{"formula": "gas-phase dissociative ionization e⁻ + isoprene → CH3C(CH2)CHCH + H⁺ + 2 e⁻", "case": "parent molecule: 2-methyl-1,3-butadiene", "xc": "PBE0-D3(BJ)//ωB97X-D3(BJ)", "thermochemical threshold at 0 K [eV]": 18.20}